According to DFT (PBEsol), a neutral Ga vacancy in 2H-copper gallium oxide (space group No. 194) (32-atom host supercell, chemical potentials taken from the elemental phases) has a ΔE_f of 6.86 eV. At the DFT-LDA level, neutral interstitial Mg in Zn2MgSe3 (space group No. 156) (24-atom host supercell, chemical potentials taken from the elemental phases) (remark: doubtful: it includes the strain energy of another functional's geometry) shows a ΔE_f of 1.51 eV. At the PET-OMat-S (machine-learned potential) level, a neutral Si vacancy in MnNi2Si (space group No. 225) (32-atom host supercell, chemical potentials taken from the elemental phases) shows a ΔE_f of 2.57 eV. According to LAK, a neutral Ge vacancy (site 6 of 6) in Ge6Si (space group C2/m) (56-atom cell, Si-rich) (remark: doubtful: it includes the strain energy of another functional's geometry) has a ΔE_f of 2.90 eV. At the PET-OMat-S (machine-learned potential) level, a neutral Si vacancy (site 1 of 9) in GeSi3 (space group No. 8) (36-atom simulation cell, Ge-rich chemical potentials) shows a ΔE_f of 3.34 eV. According to SevenNet-0 (machine-learned potential), a neutral Al vacancy (next to 4 Al, 4 In and 4 Zr) in Zr2In3Al3 (space group P-4m2) (32-atom cell, from the pure elements) has a ΔE_f of 0.92 eV. According to r2SCAN meta-GGA, neutral interstitial Al in AlIn4As2Sb3 (space group No. 8) (30-atom host supercell, chemical potentials taken from the elemental phases) (remark: doubtful: it includes the strain energy of another functional's geometry) has a ΔE_f of 2.04 eV. At the DFT (PBEsol) level, a neutral interstitial F atom in AlGaO3 (space group No. 155) (40-atom host supercell, chemical potentials taken from the elemental phases) shows a ΔE_f of 2.66 eV. At the r2SCAN meta-GGA level, a neutral interstitial H atom in ZnScSi (space group No. 187) (36-atom host supercell, chemical potentials taken from the elemental phases) shows a ΔE_f of -0.09 eV. At the PET-OMat-S (machine-learned potential) level, a neutral Fe-on-Co antisite defect in Ni5CoFe2 (space group No. 47) (32-atom host supercell, chemical potentials taken from the elemental phases) shows a ΔE_f of 0.09 eV. According to PBE+D3(BJ), a neutral monovacancy in β-tin silicon (32-atom host supercell, chemical potentials taken from the elemental phases) (remark: doubtful: it includes the strain energy of another functional's geometry) has a ΔE_f of 1.43 eV. In experiments on Si (Fd-3m), the vacancy formation energy is 3.6 eV (error 0.2 eV). At the r²SCAN+rVV10 level, a neutral Pd vacancy (4-fold site) in Pd2Si (space group P31m) (27-atom cell, Pd-rich) (remark: doubtful: it includes the strain energy of another functional's geometry) shows a ΔE_f of 1.46 eV. According to r2SCAN meta-GGA, a neutral Cr vacancy in MoCrAlC (space group P63mc) (32-atom cell, from the pure elements) (remark: doubtful: it includes the strain energy of another functional's geometry) has a ΔE_f of 1.13 eV. According to DFT (PBEsol), a neutral Al vacancy (site 3 of 3) in Al5InN6 (space group P2/m) (24-atom cell, from the pure elements) has a ΔE_f of 7.78 eV. According to DFT-LDA, a neutral Cu-on-Co antisite defect in CuNiCo (space group No. 156) (27-atom host supercell, chemical potentials taken from the elemental phases) has a ΔE_f of 0.06 eV. At the PW91 level, a neutral Y vacancy in InSc2YN4 (space group No. 119) (32-atom host supercell, chemical potentials taken from the elemental phases) (remark: doubtful: it includes the strain energy of another functional's geometry) shows a ΔE_f of 8.79 eV. According to r2SCAN meta-GGA, a neutral Sn-on-Mg antisite in MgSn2O4 (space group Imma) (28-atom cell, from the pure elements) (remark: doubtful: it includes the strain energy of another functional's geometry) has a ΔE_f of 4.16 eV. At the MACE-MPA-0+D3(BJ) (machine-learned potential) level, a neutral Li-on-Ta antisite defect in ferroelectric lithium tantalate (40-atom host supercell, chemical potentials taken from the elemental phases) shows a ΔE_f of 12.72 eV. At the vdW-DF level, neutral interstitial Ti in Al2Ti3Y3C2 (space group No. 99) (30-atom host supercell, chemical potentials taken from the elemental phases) (remark: doubtful: it includes the strain energy of another functional's geometry) shows a ΔE_f of 1.22 eV. At the r2SCAN meta-GGA level, a neutral N vacancy in TaHfCN (space group No. 160) (28-atom host supercell, chemical potentials taken from the elemental phases) (remark: doubtful: it includes the strain energy of another functional's geometry) shows a ΔE_f of 2.72 eV. At the SevenNet-0 (machine-learned potential) level, a neutral Rb vacancy in Rb2SnF6 (rubidium hexafluorostannate) (space group No. 147) (27-atom host supercell, chemical potentials taken from the elemental phases) shows a ΔE_f of 5.31 eV. According to DFT (PBE), a neutral Hf vacancy (site 1 of 2) in TiHf3C4 (space group No. 166) (32-atom host supercell, chemical potentials taken from the elemental phases) has a ΔE_f of 9.26 eV. According to PET-OMat-S (machine-learned potential), a neutral Si-on-Ta antisite defect in NbTa2Si6 (space group No. 21) (36-atom host supercell, chemical potentials taken from the elemental phases) has a ΔE_f of 4.38 eV. At the DFT (PBEsol) level, a neutral C vacancy in calcite (calcium carbonate) (40-atom host supercell, chemical potentials taken from the elemental phases) shows a ΔE_f of 6.64 eV.